Simulation summary

CdSnZn2Te4 (space group Ama2)
functional: PBEsol
mean atomic volume: 33 Å^3/atom

C15 TaCo2 (space group Fd-3m)
functional: r2SCAN
magnetic moment: 1.0 μB per atom

C2N4O4Se3 (space group C2/c, #15)
functional: rVV10
remark: doubtful
CBM effective mass: 1.91 mₑ

Au2InBi2 (space group P21/m, #11), under biaxial strain of +0.8% in the (100) plane
functional: PBEsol
distance from Au to its farthest first-shell neighbor: 3.308 Å
εzz (z normal to the (100) plane): -0.964 %

Mg3CdHf4Pd6 (space group Pm)
functional: PET-OMat-S (machine-learned potential)
G_Hill: 29.79 GPa
aggregate Young's modulus Y (VRH): 81.70 GPa
Poisson's ratio (Hill): 0.371
aggregate compressional wave velocity VP: 3.902 km s⁻¹
S-wave velocity of the polycrystalline material: 1.765 km s⁻¹
Debye temperature derived from elastic moduli: 221.8 K

YbPd2 (space group Fd-3m, #227)
functional: r2SCAN
remark: doubtful: two programs disagree under PBEsol
density of states within about 0.2 eV of the Fermi energy: 0.552 states/eV per atom

TaTiRu2 (space group Pmma), +0.5% biaxial strain in the (010) plane
functional: PET-MAD-S 1.6 (machine-learned potential)
mean atomic volume: 15 Å^3/atom

PbBi2O6 (space group P-31m, #162)
functional: WC
direction-averaged hole mass mh (harmonic mean): 0.603 mₑ

MnFe8Pt2Ni (space group Pmm2)
functional: PBEsol
remark: doubtful
magnetic moment: 1.3 μB per atom

CoNi3Sn2 (space group P-3m1, #164), under biaxial strain of -2.4% in the (0001) plane
functional: HSE06
mean atomic volume: 13 Å^3/atom

Cd2Ge3O8 (space group C2/m, #12), +1.2% strain applied along the [100] axis
functional: PBEsol
remark: doubtful
direction-averaged hole mass mh (harmonic mean): 1.851 mₑ

Mn5FePt2Ni8 (space group P-1, #2)
functional: HSEsol
magnetic moment: 1.8 μB per atom

TiIr2Ga (space group Fm-3m, #225)
functional: PBEsol
density of states within about 0.2 eV of the Fermi energy: 1.307 states/eV per atom
average Fermi velocity: 1.848 10⁵ m/s

Ag2ScAsSe4 (space group Imma)
functional: HSE06
computed Eg^dir: 1.208 eV

TaTiN (space group P4/nmm, #129)
functional: LDA
density of states within about 0.2 eV of the Fermi energy: 0.935 states/eV per atom

YFe2GeP (space group I4mm, #107)
functional: MACE-MPA-0 (machine-learned potential)
mean atomic volume: 15 Å^3/atom